Computed values

Task: estimate the r2SCAN-D4//ωB97X-D3(BJ) result for gas-phase negative ion formation via e⁻ + Ge(O)H → GeH⁻ + O (remark: not checked against measurements).
Answer: thermodynamic threshold energy at 0 K 3.45 eV

Task: estimate the transition-state theory on ωB97M-V//r2SCAN+rVV10 result for the reaction AsH3 → AsH2* + H* (opening one of the surface's Si-Si bonds) on Cl/Si(100)-(2×1) at one Cl per dimer atom (10 Pa gas pressure, 1.18 nm² cell) (remark: r2SCAN+rVV10 missed its lab check on sticking probabilities; the product can fall back, so it assumes a further step that takes 1 s; with estimated vibrations).
Answer: log10 of the net turnover frequency in s⁻¹ at 150 °C, neglecting competing reactions -23.9, log10 of the net turnover frequency in s⁻¹ at 250 °C, neglecting competing reactions -19.2, log10 of the net turnover frequency in s⁻¹ at 350 °C, neglecting competing reactions -15.9 and log10 of the net turnover frequency in s⁻¹ at 450 °C, neglecting competing reactions -14.4

Task: estimate the DFT-PBEsol result for Pb at the Σ5 (310)[001] symmetric tilt grain boundary in fcc Cu (one solute atom per 0.81 nm²) (remark: the same calculation in r2SCAN missed its lab check).
Answer: segregation energy at the most stable site, relative to a substitutional site in bulk Cu (negative = favorable segregation) -1.42 eV

Q: What does TASK on r2SCAN+rVV10 geometries give for a shorted capacitor of polar (Pca21) Hf0.5Zr0.5O2 (001) between W(110) electrodes (8 cation planes thick, ordered alloy, bcc W strained to fit the film, abrupt single-domain model, polarization counted from cubic fluorite, with 1/6 O added for each outermost cation at its top interface, polarized away from the top interface) (remark: not checked against measurements)?
A: The internal electric field along the film normal (positive along the polarization) is 1.7 MV/cm.

Q: What does B2GP-PLYP-D3(BJ)//ωB97X-D3(BJ) give for gaseous Hf(MeCp)Me (name: methyl(methylcyclopentadienyl)hafnium) (remark: not checked against measurements; spin-contaminated)?
A: The vertical EA is 0.37 eV, the EA_ad is 0.42 eV and the anion vertical detachment energy is 0.42 eV.

Q: What does harmonic transition-state theory on rev-vdW-DF2 give for the reaction TiCl4* + Si* → TiCl3* + SiCl* on Si/Ti-terminated C54-TiSi2(131) (axes a < b < c) (remark: this method missed its lab check on barriers; the barrier may be too low, as DFT didn't follow the whole path)?
A: The log10(kf/s⁻¹) at 200 °C, per site at unit coverages is 3.0, the log10(kf/s⁻¹) at 300 °C, per site at unit coverages is 4.7, the log10(kf/s⁻¹) at 400 °C, per site at unit coverages is 5.9 and the log10 kb (s⁻¹ per site, unit coverages) at 300 °C is 4.1.

Q: What does transition-state theory on rev-vdW-DF2//r2SCAN+rVV10 give for NH3 adsorbed on a full inhibitor layer of acetylacetone (enol) (bound by Hacac → C5H7O2* + ½ H2; 2.5 per nm²) on bare Ru(0001) surface (10 Pa gas pressure, 1.57 nm² cell) (remark: r2SCAN+rVV10 missed its lab check on layers' densities and losses)?
A: The log₁₀ of the equilibrium fractional surface coverage of the undissociated molecule at 250 °C, reactions excluded is -7.3.

Q: What does TASK give for a Si vacancy near the interface of pseudomorphic Si0.5Ge0.5 on Si(001) (3.5 Å into the Si0.5Ge0.5 from interface 1, at a site bonded to 2 Ge + 2 Si) (remark: one site in one model; the same calculation in HSE06 missed its lab check)?
A: The thermodynamic charge transition level ε(0/-1) referenced to the Si0.5Ge0.5 valence band maximum is 0.25 eV and the thermodynamic charge transition level ε(-1/-2) referenced to the Si0.5Ge0.5 valence band maximum is 0.27 eV.

Task: estimate the DFT (LDA) result for t-ZrO2:Ba (P42/nmc) with 3.12% Ba on the cation sublattice and 1.56% charge-compensating V_O on the O sublattice (lattice-matched to the polar phase's (001) plane under -1% biaxial strain, own minimum-energy orientation, cation disorder from a single Zr31BaO63 SQS) (remark: not checked against measurements).
Answer: min(apc, bpc, cpc) 4.967 Å, intermediate pseudocubic lattice parameter 5.075 Å and longest pseudocubic lattice parameter 5.180 Å

Task: estimate the rev-vdW-DF2 result for RhF6 adsorbed at the Si-terminated (011) face of MnP-structured RhSi, with axes b < a < c.
Answer: closest F(ads)–Si(surf) contact 1.67 Å, closest F(ads)–Rh(surf) contact 2.26 Å and maximum Rh-F bond length within the adsorbate 2.25 Å

Task: estimate the scalar-relativistic r2SCAN result for the Be + P system (two neutral atoms in free space) (lowest electronic state found, unrestricted calculation).
Answer: mean-square total spin ⟨S²⟩ at a distance of 0.07 Å 0.75, mean-square total spin ⟨S²⟩ at a distance of 0.1 Å 0.75, mean-square total spin ⟨S²⟩ at a distance of 0.125 Å 0.75, mean-square total spin ⟨S²⟩ at a distance of 0.15 Å 0.75, mean-square total spin ⟨S²⟩ at a distance of 0.2 Å 0.75 and mean-square total spin ⟨S²⟩ at a distance of 0.25 Å 0.75

Task: estimate the PBEsol ΔSCF on r2SCAN+rVV10 geometries result for an O atom (bonded to C and Al; accepting an H bond from O; one of 2 alike) of intact adsorbed Al(OiPr)3 on α-cristobalite SiO2(101) with 4.9 single silanols per nm² (coverage 0.61 per nm²) (remark: not checked against measurements).
Answer: core-level O 1s binding-energy shift (relative to O bonded to C and Al in gaseous Al(OiPr)3) -0.41 eV

Q: What does CCSD(T)//ωB97X-D3(BJ) give for the gas-phase dissociative electron attachment e⁻ + AsH2(SMe) → AsH(SMe)⁻ + H (remark: not checked against measurements)?
A: The thermodynamic threshold energy at 0 K is 1.46 eV.

Task: estimate the r2SCAN+rVV10 on rev-vdW-DF2 geometries result for an ordered monolayer of the thiol C11H24S (R-SH → RS* + ½ H2, R = undecyl) on pristine Co(0001) (grafting density 3.81 molecules/nm², 1 per simulation cell) (remark: not checked against measurements).
Answer: SAM formation energy per molecule vs the unfunctionalized surface and gas-phase precursor (negative if exothermic) -2.56 eV and work function of the bare surface 5.12 eV

Q: What does one-shot HSE06 on r2SCAN+rVV10 orbitals and geometries give for a vacuum-separated HfO2 (-111) slab containing 6 cation layers and constructed from the monoclinic structure (space group P21/c) (bare, doped with 1 La for Hf and 1 F for O per 44 Å² cell, dopants in the middle layers) (remark: not checked against measurements; the k-mesh can miss a band edge)?
A: The ionisation energy I measured to the upper of the slab's two vacuum levels is 7.57 eV, the ionisation energy I measured to the lower of the slab's two vacuum levels is 7.14 eV, the electron affinity χ on the side with the higher vacuum level is 2.57 eV, the lower-vacuum-level-side electron affinity is 2.14 eV and the calculated bandgap (counting any surface states) is 5.00 eV.

Q: What does RPBE at r2SCAN's lattice give for a nitrogen antisite on the silicon site (NSi) in beta-silicon nitride (charge state -2, C1 symmetry) (remark: the defect has a further local mode, which wasn't calculated)?
A: The interatomic distance d_N–N from the defect N, averaged over 2 adjacent N atoms is 1.446 Å.

Q: What does r2SCAN+rVV10 give for cobalt on the molybdenum site (CoMo) in 2H-molybdenum disulfide (P63/mmc, hexagonal) (remark: this charge state isn't settled)?
A: The Q_Bader(Co), q = +1 is 0.70 e and the Q_Bader(Co), q = -1 is 0.81 e.

Q: What does DFT-r2SCAN give for an O atom (neighbours Zn at 1.98 Å (which has 4 O), In at 2.13 Å (4 O), In at 2.26 Å (6 O), In at 2.34 Å (5 O); 2.13 Å from the defect) at an O vacancy holding one H (charge 0; as H on metal; the missing O was bonded to 1 In, 1 Ga and 2 Zn; nearest metals Zn at 1.9 Å, Ga at 2.0 Å, In at 2.1 Å, Zn at 2.3 Å and Zn at 3.4 Å) in amorphous InGaZnO_x (In/Ga/Zn molar ratio 1/1/2) (remark: a learned potential made the glass; it may ionize in a larger cell; this form is never the stable one in HSE06)?
A: The s contribution to the local spin moment in the PAW sphere is 0.007 electrons and the p component of the local spin magnetization in the PAW sphere is 0.060 electrons.

Task: estimate the DFT-r2SCAN result for a single nitrogen vacancy near the interface of fully strained Al0.25Ga0.75N on (0001)-oriented GaN (6.2 Å into the GaN from interface 2 (N-face (000-1) GaN against Al0.25Ga0.75N), site bonded to 4 Ga) (remark: one site in one model; the same calculation in HSE06 missed its lab check).
Answer: Hubbard U of the defect level, U_eff, with q = +2 as the middle charge state -0.03 eV, Hubbard U of the defect level, U_eff, with q = +1 as the middle charge state 2.55 eV and Hubbard U of the defect level, U_eff, with q = 0 as the middle charge state 0.15 eV

Q: What does optB88-vdW on rev-vdW-DF2 geometries give for an ordered monolayer of the phosphonic acid C12H11O3P (R-PO(OH)2 → RPO3H* + H*, R = biphenyl-4-yl, H* on a surface anion) on bare Cu2O(111) (3.23 molecules per nm², 1 per cell) (remark: this kind of calculation missed its lab check; such changes were mostly too negative; a non-stoichiometric surface may be more stable; includes a rearrangement of the surface)?
A: The work function change upon coating (vacuum level shift, no band bending) is -0.91 eV.

Task: estimate the HSE06 on r2SCAN geometries result for an O atom (bonded to 2 In and 1 Ga at 1.86 to 2.16 Å) in amorphous InGaZnO_x (In/Ga/Zn molar ratio 2/1/1) (no defects, quench #1) (remark: such values missed their lab check; a learned potential made the glass).
Answer: ¹⁷O NMR quadrupolar coupling parameter C_Q 5.36 MHz

Q: What does DFT-r2SCAN give for an O atom (bonded to 1 In, 2 Ga and 1 Zn; 3.29 Å from the defect) at an O vacancy (charge 0; the missing O was bonded to 2 In, 1 Ga and 1 Zn; nearest metals Zn at 1.5 Å, Ga at 1.6 Å, In at 2.3 Å, In at 2.6 Å and Zn at 3.8 Å) in low-density a-InGaZnO4 (ρ = 5.53 g/cm³) (remark: not checked against measurements; a learned potential made the glass; with the core hole its sign may differ)?
A: The initial-state chemical shift of the O 1s binding energy from its mean in the defect-free film is -0.02 eV and the O 1s binding energy shift without final-state effects, relative to the same atom in the absence of the defect is -0.20 eV.

Task: estimate the PBE0-D3(BJ) result for the gas-phase reaction SbH2(iPr) → SbH2 + iPr.
Answer: d_reactant(Sb-C), leaving ligand 2.183 Å, Σ(Wiberg-Mayer bond orders) to the leaving ligand 0.93, inverse compliance constant of the breaking bond 184 N/m, Bader charge of the leaving ligand in the reactant -0.28 e and ΔE_elec for dissociation into unrelaxed fragments 250 kJ mol⁻¹

Q: What does HSE06 on r2SCAN geometries give for Tl-doped β-Ga2O3 (C2/m, 4.17% of Ga sites substituted, 1.6×10²¹ cm⁻³) (periodic neutral impurity centers of C1h symmetry, 6 O in the first coordination shell, pristine r2SCAN lattice vectors, non-SOC calculation) (remark: not checked against measurements)?
A: The energy shift upon doping of the lowest component of the split valence band maximum is -0.172 eV, the spectral weight (SW) of the lowest of the levels split from the top of the valence band is 11 %, the valence band edge shift due to doping (second split component from the bottom) is -0.120 eV, the SW of the 2nd-lowest VBM sublevel is 18 %, the shift on doping of the third-lowest level into which the valence band edge splits is 0.042 eV and the spectral weight of the third-lowest level into which the valence band edge splits is 64 %.

Task: estimate the r2SCAN-D4//ωB97X-D3(BJ) result for gaseous Mo(iPrCp) (name: (isopropylcyclopentadienyl)molybdenum).
Answer: electronic energy difference, doublet minus sextet 0.43 eV and ΔEel(sextet → quartet) 0.26 eV

Q: What does r2SCAN with spin–orbit coupling give for LuNi4B (P6/mmm) (remark: not checked against measurements)?
A: The spin-summed Fermi surface area is 20.3 Å⁻², the average carrier speed at the Fermi level is 4.34 ×10⁵ m/s and the Fermi-level DOS per atom is 0.375 states/(eV atom).

Task: estimate the DFT-r2SCAN result for a Ga atom (neighbours O at 1.77, 1.83 and 1.83 Å; H at 1.73 Å; nearest metal Zn at 2.73 Å; 1.73 Å from the defect) at an O vacancy holding two H (charge +1; as two H on metals; the missing O was bonded to 2 Ga and 1 Zn; nearest metals Zn at 1.8 Å, Ga at 1.9 Å, Ga at 2.2 Å, Ga at 3.0 Å and Ga at 3.3 Å) in amorphous gallium-zinc oxide (2:1 Ga:Zn) (remark: a learned potential made the glass; the structure isn't a minimum in HSE06; this method's Ga and In couplings were 30 to 70% too small in two measured radicals; the isotropic part lacks core polarization; this form is never the stable one in HSE06).
Answer: isotropic component of the ⁶⁹Ga hyperfine coupling tensor -44.9 MHz, ⁶⁹Ga principal HFCC (smallest in magnitude) 2.6 MHz, ⁶⁹Ga hyperfine principal value (intermediate in magnitude) -66.0 MHz and ⁶⁹Ga hyperfine coupling Azz (largest-magnitude principal value) -71.3 MHz

Q: What does DD-RSH-CAM give for interstitial Zn in HfZrO4 (P-1) (an ordered alloy) (remark: a further charge may be stable; a lower state may be missing; this method missed its lab check)?
A: The max. stable charge state q is 2 e and the lowest stable charge state is 0.00 e.

Task: estimate the transition-state theory on r2SCAN+rVV10 result for a Si adatom on Al(111) (remark: this method missed its lab check on barriers; only a scale, as the barrier is under 3 kT).
Answer: per-path rate constant for hopping in the lowest-barrier direction at 25 °C 9.5e+11 s⁻¹, per-path rate constant for hopping in the lowest-barrier direction at 100 °C 1.3e+12 s⁻¹, per-path rate constant for hopping in the lowest-barrier direction at 250 °C 1.9e+12 s⁻¹ and per-path rate constant for hopping in the lowest-barrier direction at 400 °C 2.3e+12 s⁻¹

Q: What does rev-vdW-DF2 give for adsorbed CH3CH2CH2CH on Al-terminated θ-CuAl2(001)?
A: The q_Bader(ads) is -1.41 e, the ΔΦ upon adsorption (1 adsorbate per 1.46 nm²) is -0.12 eV and the highest unscaled harmonic adsorbate frequency ω_max is 3007 cm^-1.

Task: estimate the HSE06 ΔSCF result for a Si atom (bonded to 1 F at 1.58 Å and 3 O at 1.60 to 1.62 Å; bonded to the added F; 3.8 Å into the amorphous SiO2 from the interface) at an O dangling bond (backed by one Si) with F in place of the O (charge 0; 5.4 Å into the amorphous SiO2 from the interface) in a stack of Si(001)–SiO2 interface model 3 (remark: atoms' shifts narrowly missed their lab check; one small model of the interface; the frozen core made Si's shifts 12% too large in test molecules).
Answer: Si 2p core-level shift (CLS) referenced to the same atom in the defect-free cell 0.67 eV

Q: What does HSE06 on r2SCAN geometries give for an O atom (bonded to 2 In and 1 Ga; to 2 In, 1 Ga and 1 Zn without the defect; 2.85 Å from the defect) at interstitial H (charge +1; as a hydroxyl; nearest metals Zn at 2.4 Å, Zn at 2.5 Å, Ga at 2.6 Å, Zn at 2.7 Å and In at 2.7 Å) in amorphous InGaZnO_x (In/Ga/Zn molar ratio 1/3/2) (remark: such values missed their lab check; a learned potential made the glass)?
A: The ¹⁷O NMR quadrupolar coupling parameter C_Q is 4.00 MHz.